tetragonal BaPd₂P (I4₁/amd, tetragonal), neutral O at an interstitial site (Oᵢ), 32-atom supercell
functional: r²SCAN
average DOS within approximately ±0.4 eV of the Fermi level: 0.320 states/eV per atom

(010)-oriented orthorhombic Rb₂LiAs surface (Cmcm, orthorhombic), 16.4 Å thick
functional: PBEsol
E_surf: 0.5 J/m^2

rhombohedral CdZn₅S₃Se₃ (R3, rhombohedral), neutral missing S atom (v_S) (site 1 of 3), 24-atom supercell, referenced to the pure elements
functional: LDA
defect formation enthalpy ΔH_f: 4.1 eV

rhombohedral Al₆C₃N₂ (R3̄m, rhombohedral), H atom occupying a N lattice site (H_N), 1/8 substitution
functional: r²SCAN
substitution energy: 4.5 eV

Ti₆C₅, slab model of the (110) surface, ~9 Å thick, outermost Ti replaced by Nb
functional: HISS
remark: doubtful
workfunction: 3.0 eV

(311)-oriented L12 MnNi₃ surface, 6.3 Å thick
functional: r²SCAN
E_surf: 2.5 J/m^2

Na4HgP2 (R-3m), (11-20) surface, 12.4 Å film
functional: HSE06@PBE
CBM depth below vacuum: 2.7 eV

Fe₂P₂O₇, slab model of the (010) surface, ~12 Å thick, outermost Fe replaced by Sn
functional: HSE06
calculated energy band gap: 3.3 eV

In4AlP5 (I-4m2), (100) surface, 8.2 Å film
functional: r2SCAN+D4
remark: doubtful: it includes the strain energy of another functional's geometry
E_surf: 0.9 J/m^2

monoclinic Sc₂Zr₂Se₃S₃ (Pm, monoclinic)
functional: r²SCAN
crystal density: 4.341 g cm⁻³
average nearest-neighbor distance: 2.628 Å
unit-cell parameter a: 6.442 Å
unit cell dimension b: 6.351 Å
lattice parameter c: 6.494 Å
∠(a, c) of the conventional cell: 119.3 °

MoPt4 (I4/m), (100) surface, 12.4 Å film
functional: PBEsol
average DOS within approximately ±0.2 eV of the Fermi level: 0.788 states/eV per atom

tetragonal HfTi₂C₃ (I4/mmm, tetragonal)
functional: LDA
calculated energy band gap: 0.0 eV